DFT results

We ran r²SCAN on B3ReU in P63/mmc, no. 194 (+2.4% uniaxial strain along [11-20], other dimensions held) and found that its calculated Eg is 0.00 eV.

We ran HSE06+D3(BJ) on C6H18B3Cl6N3Ge3 in R3c, no. 161 (on the lattice of C6H18B3Cl6N3Si3) and found that its calculated Eg is 6.12 eV.

When AsSc3Te4Zn in P1, no. 1 is calculated with HSE06, the calculated Eg is 2.29 eV.

When C6H14N4O4S2 in P-1 (at 0.5 GPa) is calculated with GW (G0W0@HSE06), the calculated Eg is 6.01 eV.